Task: estimate the PBEsol result for Hg5S3Se2 [#160].
Answer: bulk modulus 56 GPa

Q: What does GFN1-xTB (tight binding) give for Sn3Ge2Si [#156]?
A: The bulk modulus is 66 GPa.

Q: What does PBEsol give for Ga4PN3 [Cm]?
A: The bulk modulus is 142 GPa.

Q: What does SevenNet-l3i5 (machine-learned potential) give for LiSr2NS [P4/mmm]?
A: The bulk modulus is 51 GPa.

Q: What does PET-OMat-S (machine-learned potential) give for YNiGe2 [#166]?
A: The bulk modulus is 98 GPa.

Q: What does PET-OMAD-S (machine-learned potential) give for ScAgHfS4 [Imma]?
A: The bulk modulus is 77 GPa.

Q: What does LDA give for BeSiSb2 [#122]?
A: The bulk modulus is 66 GPa.

Task: estimate the PBEsol result for Cd6HgS6Se [#160].
Answer: bulk modulus 60 GPa